{"compound": "AgAuMg2", "space_group": "#225", "system": "(110) facet, 6.9 Å film", "method": "HSEsol", "remark": "doubtful: it includes the strain energy of another functional's geometry", "surface energy per unit area [J m-2]": 1.00}
{"compound": "Al4Cr3", "space_group": "#139", "system": "(100) facet, 6.0 Å film", "method": "r2SCAN", "remark": "doubtful: it includes the strain energy of another functional's geometry", "surface energy per unit area [J m-2]": 2.13}
{"compound": "Ga4HfV2", "space_group": "#139", "system": "(101) facet, 16.0 Å film", "method": "r2SCAN", "surface energy per unit area [J m-2]": 1.61}
{"compound": "TaW4", "space_group": "#87", "system": "(100) facet, 17.8 Å film", "method": "HSE06", "remark": "doubtful: it includes the strain energy of another functional's geometry", "surface energy per unit area [J m-2]": 4.03}
{"compound": "Pt3Sn", "space_group": "P63/mmc", "system": "(0001) surface, 9.2 Å film", "method": "r²SCAN+SOC", "remark": "doubtful: it includes the strain energy of another functional's geometry", "surface energy per unit area [J m-2]": 1.19}
{"compound": "B3Ir2", "space_group": "#194", "system": "(10-10) facet, 10.7 Å film", "method": "PET-OMat-S (machine-learned potential)", "surface energy per unit area [J m-2]": 1.58}
{"compound": "Y3Au5", "space_group": "P-62m", "system": "(10-10) surface, 18.9 Å film", "method": "PET-OMat-S (machine-learned potential)", "surface energy per unit area [J m-2]": 1.06}
{"compound": "LaPSY", "space_group": "#160", "system": "(11-20) facet, 8.1 Å film", "method": "HSEsol+SOC", "remark": "doubtful: it includes the strain energy of another functional's geometry", "surface energy per unit area [J m-2]": 1.37}
{"compound": "CoCuNi", "space_group": "#99", "system": "(110) facet, 5.2 Å film", "method": "r2SCAN", "surface energy per unit area [J m-2]": 2.22}
{"compound": "K2O4U", "space_group": "#139", "system": "(001) facet, 13.2 Å film", "method": "r2SCAN", "surface energy per unit area [J m-2]": 0.23}
{"compound": "Mg3Sc4Hf", "space_group": "P4/mmm", "system": "(110) surface, 4.5 Å film", "method": "PET-MAD-S 1.6 (machine-learned potential)", "surface energy per unit area [J m-2]": 1.11}
{"compound": "CsNa2H2F", "space_group": "Immm", "system": "(010) surface, 4.6 Å film", "method": "PBEsol", "surface energy per unit area [J m-2]": 0.20}